First-principles data

At the GGA-PBEsol level, Sr2FeO2F2 (space group I4/mmm, tetragonal) (-3.6% uniaxial strain along [110], other dimensions held) shows an electronic DOS in a window of about ±0.2 eV centered on the Fermi energy of 0.329 states/eV per atom, a near-EF spin polarization of -61.18 % and a maximum site-projected spin moment of 2.389 μB.
According to HSE, Ti4ZnCoN2 (space group Amm2, orthorhombic) (+2.4% biaxial strain in the (010) plane) has an electronic DOS in a window of about ±0.2 eV centered on the Fermi energy of 0.406 states/eV per atom, an energy relative to the unstrained structure of 16.99 meV per atom and a mean in-plane stress σ∥ (positive = tensile) of 9.128 GPa.